gaseous MoO2Cl(OEt), name: chloro(ethoxo)dioxomolybdenum; binary-encounter-Bethe (BEB) theory on G0W0 levels//ωB97X-D3(BJ) (remark: not checked against measurements); total cross section for ionization by electron impact at 12 eV: 0.0666 Å²; total cross section for ionization by electron impact at 15 eV: 1.46 Å²; total cross section for ionization by electron impact at 20 eV: 5.19 Å²; total cross section for ionization by electron impact at 30 eV: 10.8 Å²; total cross section for ionization by electron impact at 50 eV: 15.9 Å²; total cross section for ionization by electron impact at 70 eV: 17.4 Å²
gaseous LaCl3(thf), name: trichloro(tetrahydrofuran)lanthanum; binary-encounter-Bethe (BEB) theory on Hartree-Fock orbitals with an ωB97M-V threshold (remark: not checked against measurements); total cross section for ionization by electron impact at 12 eV: 0.469 Å²; total cross section for ionization by electron impact at 15 eV: 3.44 Å²; total cross section for ionization by electron impact at 20 eV: 8.88 Å²; total cross section for ionization by electron impact at 30 eV: 16.5 Å²; total cross section for ionization by electron impact at 50 eV: 23.2 Å²; total cross section for ionization by electron impact at 70 eV: 24.6 Å²
gaseous RhH2F, name: fluorodihydridorhodium; binary-encounter-Bethe (BEB) theory on Hartree-Fock orbitals with an ωB97M-V threshold (remark: not checked against measurements; a species has a lower, rearranged form); total cross section for ionization by electron impact at 12 eV: 0.130 Å²
gaseous TiCl3(OCH2CF3), name: trichloro(2,2,2-trifluoroethoxo)titanium; binary-encounter-Bethe (BEB) theory on G0W0 levels//ωB97X-D3(BJ) (remark: not checked against measurements); total cross section for ionization by electron impact at 12 eV: 0.0776 Å²; total cross section for ionization by electron impact at 15 eV: 2.00 Å²; total cross section for ionization by electron impact at 20 eV: 6.36 Å²; total cross section for ionization by electron impact at 30 eV: 13.3 Å²; total cross section for ionization by electron impact at 50 eV: 19.6 Å²; total cross section for ionization by electron impact at 70 eV: 21.5 Å²
gaseous TiBr4, name: titanium tetrabromide; binary-encounter-Bethe (BEB) theory on G0W0 levels//ωB97X-D3(BJ) (remark: not checked against measurements); total cross section for ionization by electron impact at 12 eV: 0.583 Å²; total cross section for ionization by electron impact at 15 eV: 4.23 Å²; total cross section for ionization by electron impact at 20 eV: 9.49 Å²; total cross section for ionization by electron impact at 30 eV: 15.6 Å²; total cross section for ionization by electron impact at 50 eV: 19.7 Å²; total cross section for ionization by electron impact at 70 eV: 20.0 Å²
gaseous GeH3(NCO), name: (isocyanato)germane; binary-encounter-Bethe (BEB) theory on G0W0 levels//ωB97X-D3(BJ) (remark: not checked against measurements); total cross section for ionization by electron impact at 12 eV: 0.133 Å²; total cross section for ionization by electron impact at 15 eV: 0.884 Å²; total cross section for ionization by electron impact at 20 eV: 2.83 Å²; total cross section for ionization by electron impact at 30 eV: 5.83 Å²; total cross section for ionization by electron impact at 50 eV: 8.33 Å²; total cross section for ionization by electron impact at 70 eV: 8.93 Å²
gaseous Zr(CF3)(OMe)3, name: trimethoxo(trifluoromethyl)zirconium; binary-encounter-Bethe (BEB) theory on G0W0 levels//ωB97X-D3(BJ) (remark: not checked against measurements); total cross section for ionization by electron impact at 12 eV: 0.486 Å²; total cross section for ionization by electron impact at 15 eV: 2.13 Å²; total cross section for ionization by electron impact at 20 eV: 6.60 Å²; total cross section for ionization by electron impact at 30 eV: 14.0 Å²; total cross section for ionization by electron impact at 50 eV: 21.1 Å²; total cross section for ionization by electron impact at 70 eV: 23.4 Å²
gaseous SiH3Me, name: methylsilane; binary-encounter-Bethe (BEB) theory on G0W0 levels//ωB97X-D3(BJ) (remark: not checked against measurements); total cross section for ionization by electron impact at 12 eV: 0.00748 Å²; total cross section for ionization by electron impact at 15 eV: 0.917 Å²; total cross section for ionization by electron impact at 20 eV: 2.94 Å²; total cross section for ionization by electron impact at 30 eV: 5.68 Å²; total cross section for ionization by electron impact at 50 eV: 7.55 Å²; total cross section for ionization by electron impact at 70 eV: 7.74 Å²
gaseous ZnHBr, name: bromohydridozinc; binary-encounter-Bethe (BEB) theory on G0W0 levels//ωB97X-D3(BJ) (remark: not checked against measurements); total cross section for ionization by electron impact at 12 eV: 0.373 Å²; total cross section for ionization by electron impact at 15 eV: 1.65 Å²; total cross section for ionization by electron impact at 20 eV: 3.46 Å²; total cross section for ionization by electron impact at 30 eV: 5.78 Å²; total cross section for ionization by electron impact at 50 eV: 7.45 Å²; total cross section for ionization by electron impact at 70 eV: 7.70 Å²
gaseous CrCl4, name: chromium tetrachloride; binary-encounter-Bethe (BEB) theory on Hartree-Fock orbitals with an ωB97M-V threshold (remark: not checked against measurements; its ionization threshold is unsure); total cross section for ionization by electron impact at 12 eV: 0.125 Å²; total cross section for ionization by electron impact at 15 eV: 1.12 Å²; total cross section for ionization by electron impact at 20 eV: 4.65 Å²; total cross section for ionization by electron impact at 30 eV: 9.38 Å²
gaseous GaCl2(NSi2H6), name: dichloro(disilylamido)gallium; binary-encounter-Bethe (BEB) theory on G0W0 levels//ωB97X-D3(BJ) (remark: not checked against measurements); total cross section for ionization by electron impact at 12 eV: 0.193 Å²; total cross section for ionization by electron impact at 15 eV: 2.61 Å²; total cross section for ionization by electron impact at 20 eV: 7.54 Å²; total cross section for ionization by electron impact at 30 eV: 14.0 Å²; total cross section for ionization by electron impact at 50 eV: 18.7 Å²; total cross section for ionization by electron impact at 70 eV: 19.4 Å²
gaseous PbCl3, name: lead trichloride; binary-encounter-Bethe (BEB) theory on G0W0 levels//ωB97X-D3(BJ) (remark: not checked against measurements; too low, as an outer core shell is left out); total cross section for ionization by electron impact at 12 eV: 0.181 Å²; total cross section for ionization by electron impact at 15 eV: 2.46 Å²; total cross section for ionization by electron impact at 20 eV: 6.18 Å²; total cross section for ionization by electron impact at 30 eV: 10.8 Å²; total cross section for ionization by electron impact at 50 eV: 14.1 Å²; total cross section for ionization by electron impact at 70 eV: 14.4 Å²
gaseous ScCl3(C2H4), name: trichloro(ethylene)scandium; binary-encounter-Bethe (BEB) theory on G0W0 levels//ωB97X-D3(BJ) (remark: not checked against measurements); total cross section for ionization by electron impact at 12 eV: 0.166 Å²; total cross section for ionization by electron impact at 15 eV: 2.87 Å²; total cross section for ionization by electron impact at 20 eV: 7.41 Å²; total cross section for ionization by electron impact at 30 eV: 13.5 Å²; total cross section for ionization by electron impact at 50 eV: 18.2 Å²; total cross section for ionization by electron impact at 70 eV: 19.0 Å²
gaseous GaMe2(NCO), name: (isocyanato)dimethylgallium; binary-encounter-Bethe (BEB) theory on G0W0 levels//ωB97X-D3(BJ) (remark: not checked against measurements); total cross section for ionization by electron impact at 12 eV: 0.347 Å²; total cross section for ionization by electron impact at 15 eV: 1.40 Å²; total cross section for ionization by electron impact at 20 eV: 4.42 Å²; total cross section for ionization by electron impact at 30 eV: 8.84 Å²; total cross section for ionization by electron impact at 50 eV: 12.8 Å²; total cross section for ionization by electron impact at 70 eV: 13.8 Å²
gaseous SiF2ClI, name: chlorodifluoroiodosilane; binary-encounter-Bethe (BEB) theory on G0W0 levels//ωB97X-D3(BJ) (remark: not checked against measurements); total cross section for ionization by electron impact at 12 eV: 0.373 Å²; total cross section for ionization by electron impact at 15 eV: 1.73 Å²; total cross section for ionization by electron impact at 20 eV: 4.38 Å²; total cross section for ionization by electron impact at 30 eV: 8.38 Å²; total cross section for ionization by electron impact at 50 eV: 11.6 Å²; total cross section for ionization by electron impact at 70 eV: 12.3 Å²
gaseous WCl5(OSiMe3), name: pentachloro(trimethylsiloxo)tungsten; binary-encounter-Bethe (BEB) theory on Hartree-Fock orbitals with an ωB97M-V threshold (remark: not checked against measurements); total cross section for ionization by electron impact at 12 eV: 0.578 Å²; total cross section for ionization by electron impact at 15 eV: 3.19 Å²; total cross section for ionization by electron impact at 20 eV: 10.5 Å²; total cross section for ionization by electron impact at 30 eV: 20.9 Å²; total cross section for ionization by electron impact at 50 eV: 29.6 Å²; total cross section for ionization by electron impact at 70 eV: 31.3 Å²
gaseous Me2SO2, name: dimethyl sulfone; binary-encounter-Bethe (BEB) theory on G0W0 levels//ωB97X-D3(BJ) (remark: not checked against measurements); total cross section for ionization by electron impact at 12 eV: 0.101 Å²; total cross section for ionization by electron impact at 15 eV: 0.858 Å²; total cross section for ionization by electron impact at 20 eV: 3.13 Å²; total cross section for ionization by electron impact at 30 eV: 7.02 Å²; total cross section for ionization by electron impact at 50 eV: 10.7 Å²; total cross section for ionization by electron impact at 70 eV: 11.7 Å²
gaseous TiCl2Br2, name: dibromodichlorotitanium; binary-encounter-Bethe (BEB) theory on G0W0 levels//ωB97X-D3(BJ) (remark: not checked against measurements); total cross section for ionization by electron impact at 12 eV: 0.309 Å²; total cross section for ionization by electron impact at 15 eV: 3.03 Å²; total cross section for ionization by electron impact at 20 eV: 7.75 Å²; total cross section for ionization by electron impact at 30 eV: 13.5 Å²; total cross section for ionization by electron impact at 50 eV: 17.6 Å²; total cross section for ionization by electron impact at 70 eV: 18.2 Å²
gaseous PtOBr, name: bromooxoplatinum; binary-encounter-Bethe (BEB) theory on Hartree-Fock orbitals with an ωB97M-V threshold (remark: not checked against measurements; its ionization threshold is unsure; a ground state's spin is unsure; spin-contaminated); total cross section for ionization by electron impact at 12 eV: 0.373 Å²
gaseous AlCl3(NCMe), name: (acetonitrile)trichloroaluminium; binary-encounter-Bethe (BEB) theory on G0W0 levels//ωB97X-D3(BJ) (remark: not checked against measurements); total cross section for ionization by electron impact at 12 eV: 0.466 Å²; total cross section for ionization by electron impact at 15 eV: 3.01 Å²; total cross section for ionization by electron impact at 20 eV: 7.53 Å²; total cross section for ionization by electron impact at 30 eV: 13.8 Å²; total cross section for ionization by electron impact at 50 eV: 18.7 Å²; total cross section for ionization by electron impact at 70 eV: 19.4 Å²
gaseous ScCl2(OEt), name: dichloro(ethoxo)scandium; binary-encounter-Bethe (BEB) theory on G0W0 levels//ωB97X-D3(BJ) (remark: not checked against measurements); total cross section for ionization by electron impact at 12 eV: 0.266 Å²; total cross section for ionization by electron impact at 15 eV: 2.55 Å²; total cross section for ionization by electron impact at 20 eV: 6.69 Å²; total cross section for ionization by electron impact at 30 eV: 12.3 Å²; total cross section for ionization by electron impact at 50 eV: 16.9 Å²; total cross section for ionization by electron impact at 70 eV: 17.8 Å²
gaseous SiMe2(OH)2, name: dihydroxydimethylsilane; binary-encounter-Bethe (BEB) theory on G0W0 levels//ωB97X-D3(BJ) (remark: not checked against measurements); total cross section for ionization by electron impact at 12 eV: 0.111 Å²; total cross section for ionization by electron impact at 15 eV: 1.13 Å²; total cross section for ionization by electron impact at 20 eV: 4.03 Å²; total cross section for ionization by electron impact at 30 eV: 8.38 Å²; total cross section for ionization by electron impact at 50 eV: 12.1 Å²; total cross section for ionization by electron impact at 70 eV: 13.1 Å²
gaseous CrOBr2, name: dibromooxochromium; binary-encounter-Bethe (BEB) theory on G0W0 levels//ωB97X-D3(BJ) (remark: not checked against measurements); total cross section for ionization by electron impact at 12 eV: 0.384 Å²; total cross section for ionization by electron impact at 15 eV: 2.27 Å²; total cross section for ionization by electron impact at 20 eV: 5.36 Å²; total cross section for ionization by electron impact at 30 eV: 9.22 Å²; total cross section for ionization by electron impact at 50 eV: 12.2 Å²; total cross section for ionization by electron impact at 70 eV: 12.8 Å²
gaseous ZrOI2, name: diiodooxozirconium; binary-encounter-Bethe (BEB) theory on G0W0 levels//ωB97X-D3(BJ) (remark: not checked against measurements); total cross section for ionization by electron impact at 12 eV: 1.51 Å²; total cross section for ionization by electron impact at 15 eV: 4.77 Å²; total cross section for ionization by electron impact at 20 eV: 8.95 Å²; total cross section for ionization by electron impact at 30 eV: 13.7 Å²; total cross section for ionization by electron impact at 50 eV: 16.6 Å²; total cross section for ionization by electron impact at 70 eV: 16.6 Å²
gaseous CF3CH2, name: 2,2,2-trifluoroethyl radical; binary-encounter-Bethe (BEB) theory on G0W0 levels//ωB97X-D3(BJ) (remark: not checked against measurements); total cross section for ionization by electron impact at 12 eV: 0.0580 Å²; total cross section for ionization by electron impact at 15 eV: 0.215 Å²; total cross section for ionization by electron impact at 20 eV: 1.14 Å²; total cross section for ionization by electron impact at 30 eV: 3.43 Å²; total cross section for ionization by electron impact at 50 eV: 5.97 Å²; total cross section for ionization by electron impact at 70 eV: 7.01 Å²
gaseous Mg(vinyl)Cl, name: chloro(vinyl)magnesium; binary-encounter-Bethe (BEB) theory on G0W0 levels//ωB97X-D3(BJ) (remark: not checked against measurements); total cross section for ionization by electron impact at 12 eV: 0.642 Å²; total cross section for ionization by electron impact at 15 eV: 2.45 Å²; total cross section for ionization by electron impact at 20 eV: 5.32 Å²; total cross section for ionization by electron impact at 30 eV: 8.97 Å²; total cross section for ionization by electron impact at 50 eV: 11.5 Å²; total cross section for ionization by electron impact at 70 eV: 11.7 Å²
gaseous Br2, name: bromine; binary-encounter-Bethe (BEB) theory on G0W0 levels//ωB97X-D3(BJ) (remark: not checked against measurements); total cross section for ionization by electron impact at 12 eV: 0.429 Å²; total cross section for ionization by electron impact at 15 eV: 1.73 Å²; total cross section for ionization by electron impact at 20 eV: 3.97 Å²; total cross section for ionization by electron impact at 30 eV: 6.59 Å²; total cross section for ionization by electron impact at 50 eV: 8.34 Å²; total cross section for ionization by electron impact at 70 eV: 8.42 Å²